Simulation summary

OCH3-functionalized α-cristobalite SiO2(101) (4.9 groups/nm²), surface Si atom (bonded to 4 O; 3.3 Å below the surface's top heavy atom; one of 4 alike)
functional: r²SCAN+rVV10
minimum Si–O bond length: 1.61 Å
longest Si–O bond: 1.62 Å